First-principles data

HSE06 on r2SCAN geometries gives a Ga atom (bonded to 5 O; 3.97 Å from the defect) at an O vacancy (charge +2; the missing O was bonded to 4 In; nearest metals In at 2.0 Å, In at 2.3 Å, In at 2.3 Å, In at 2.4 Å and Ga at 3.8 Å) in amorphous In-Ga-Zn oxide (In:Ga:Zn = 2:3:1) (remark: such values missed their lab check; a learned potential made the glass; includes a lasting rearrangement of the glass; the sign means little, as η is near 1) a quadrupole interaction constant C_Q of the ⁷¹Ga nucleus of -14.8 MHz.
RPBE//r2SCAN+rVV10 predicts that the reaction SiH3(g) + H* → SiH4(g) (abstraction by a radical) at a surface Si atom that is rebonded to a step on stepped H-covered Si(001)-(2×1) with SB steps of the rebonded type (surface supercell of 4.73 nm²) (remark: r2SCAN+rVV10 missed its lab check on barriers; a barrierless path may exist; the surface has already gained unpaired spins) has an activation energy from the adsorbed state of 0.18 eV.
r2SCAN+rVV10 on rescaled rev-vdW-DF2 geometries predicts that Si-terminated C49-TiSi2(021) slab with F in a subsurface interstitial position (axes a < c < b, the most weakly bound atom of an adsorbed layer of 9.8 F atoms/nm² (8 per cell), with the others left on the surface, most stable site up to 2.37 Å deep) (remark: the same calculation in rev-vdW-DF2 missed its lab check on pure metals; the real surface would probably be partly covered by its own adatoms; a host atom moved far off its site; metastable, as a structure with a displaced host atom lies lower) has a ΔE vs. F(ads) of 3.58 eV.
optB88-vdW//rev-vdW-DF2 predicts that MeCp-precovered Ir(111) (1.9 ligands/nm²) with adsorbed CH2OH (A = 1.61 nm²) (remark: the same calculation in rev-vdW-DF2 missed its lab check on clean surfaces; the clean surface's cell may differ in width) has an adsorption energy relative to that on the clean surface (positive = destabilized) of 0.17 eV.
HSE06 on r2SCAN geometries predicts that Fe_Ge at a Lomer edge dislocation in Ge (Fd-3m) (Burgers vector 1/2⟨110⟩, line along ⟨110⟩, glide plane (001), core structure: 5/7 ring, one defect per 16.1 Å of line) (remark: the same calculation in r2SCAN missed its lab check in Si; may be much too strong, as the cell's other dislocations add to the shear; an electronic state is unsure; the crystal between the cell's cores is strongly sheared) has a binding energy to the dislocation in charge state 0 (positive = attractive) of 0.79 eV.
r2SCAN+rVV10 predicts that a substrate-free Hf0.5Zr0.5O2 film 8 cation layers thick, cut parallel to the (110) plane of the monoclinic P21/c crystal (38 Å² surface cell with 1 × (3 O replaced with 2 N) on top and the same number on the bottom, alternating planes of Hf and Zr) (remark: not checked against measurements) has an effective coordination number in cation layer 1, counted from the surface with the higher vacuum level of 4.8, an effective coordination number in cation layer 2, counted from the surface with the higher vacuum level of 5.8, an effective coordination number in cation layer 3, counted from the surface with the higher vacuum level of 6.8, an effective coordination number in cation layer 4, counted from the surface with the higher vacuum level of 6.6, an effective coordination number in cation layer 5, counted from the surface with the higher vacuum level of 6.6 and an effective coordination number in cation layer 6, counted from the surface with the higher vacuum level of 6.8.
PBEsol on r2SCAN geometries gives vacancy-assisted Be migration in RuSi (Pm-3m) (replacing ruthenium, with a ruthenium-site vacancy as its partner) (remark: not checked against measurements; an upper bound; activation energies built on it missed their lab check) a barrier to long-range 3D migration of 3.35 eV and a peak energy of the highest impurity–vacancy exchange step, measured from the most strongly bound impurity–vacancy pair of 1.17 eV.
rev-vdW-DF2 predicts that an ordered monolayer of the amine C12H27N (R-NH2 → RNH2*, R = dodecyl) on bare AlN(10-10) (2.59 molecules per nm², 2 per cell) (remark: not checked against measurements; protons moved, so the layer isn't quite the equation's product) has a per-molecule reaction energy ΔEr (from the uncoated surface and gaseous reactant, ΔEr < 0 favorable) of -3.43 eV and a reaction energy per unit area relative to the uncoated surface and gas-phase molecules (negative = favorable) of -8.9 eV/nm².
optB88-vdW on rev-vdW-DF2 geometries gives an ordered monolayer of the phosphonic acid C7H9O3P (R-PO(OH)2 → RPO3H* + ½ H2, R = benzyl) on bare Al(111) surface (4.15 molecules per square nanometre, with 2 in the computational cell) (remark: not checked against measurements; noisy by about 0.05 eV) a bare-surface work function Φ0 of 4.21 eV.
HISS predicts that a W-for-Hf substitution next to a vacant O site (W(Hf)–Va(O)) in baddeleyite-type HfO2 (O site type: 4 × Hf at mean 2.20 Å, spin polarization 2 μB at q = +2 and 1 μB at q = +1, metastable minimum used for q = +2) (remark: such values missed their lab check) has an emission FWHM at 0 K for electron capture in charge state +2 of 0.49 eV.
PBEsol on HSE06 geometries predicts that interstitial H (charge +1; 9.0 Å into the In0.5Ga0.5As from the interface; nearest its centre are H at 0.0 Å, As at 1.5 Å and In at 2.1 Å) in a stack of Al2O3 on In0.5Ga0.5As(001) (As-term.) (remark: atoms' shifts narrowly missed their lab check; one small model of the interface; the alloy is an ordered stand-in) has an initial-state ΔBE(As 3d) due to the defect (single atom, lower ΔBE of 2 site types 3.7 Å from defect center) of 0.19 eV, a change in As 3d binding energy on introducing the defect (initial-state model, single atom, higher in value of 2 kinds of site 3.7 Å from the defect centre) of 0.28 eV, an initial-state ΔBE(As 3d) due to the defect (single atom, lower ΔBE of 2 site types 3.8 Å from defect center) of 0.19 eV, a change in As 3d binding energy on introducing the defect (initial-state model, single atom, higher in value of 2 kinds of site 3.8 Å from the defect centre) of 0.29 eV, an initial-state Ga 2p BE with the defect minus that without it, for one atom 3.9 Å from the defect center of 0.21 eV and an initial-state Ga 2p BE with the defect minus that without it, for one atom 4.0 Å from the defect center of 0.21 eV.
LAK on r2SCAN geometries predicts that an In atom (with a share of the trapped electrons; neighbours O at 2.14, 2.20, 2.31 and 2.34 Å; nearest metal Zn at 2.75 Å; 1.69 Å from the defect) at an O vacancy with one H 4.3 Å away (charge -1; as H on metal; the missing O was bonded to 2 In and 2 Zn; the metals nearest to the vacant site are In at 1.7 Å, Zn at 1.9 Å, Zn at 2.0 Å, Zn at 2.6 Å and Zn at 3.3 Å) in amorphous multicomponent oxide with In, Ga and Zn cations in a mole ratio of 1:1:2 (remark: such values missed their lab check, which had only other elements; a learned potential made the glass; it may ionize in a larger cell; metals trap two of the electrons, and in HSE06 such forms are almost never as stable as charge +1; includes a lasting rearrangement of the glass; the sign means little, as η is near 1) has a nuclear quadrupole interaction constant C_Q(¹¹⁵In) of -162 MHz and an asymmetry ηQ of the quadrupole coupling tensor of 0.90.